Calculated properties

thermal ALD of Ir on Ir(100) from Ir(EtCp)(chd), then HCOOH, doses: 10 Pa for 2 s then 100 Pa for 10 s, with 5 s purges, chd: 1,3-cyclohexadiene / a mean-field microkinetic model on RPBE//rev-vdW-DF2 (worse than guessing on published processes) (remark: this model missed its lab check; the model has no sink for the precursor's carbon, so any that stays limits growth; no growth of Ir; that may be false, as this functional puts deposition too far uphill) / net Ir growth per cycle at 100 °C: 0.00 atoms/nm² / net Ir growth per cycle at 200 °C: 0.00 atoms/nm² / net Ir growth per cycle at 300 °C: 0.00 atoms/nm² / net Ir growth per cycle at 400 °C: 0.00 atoms/nm²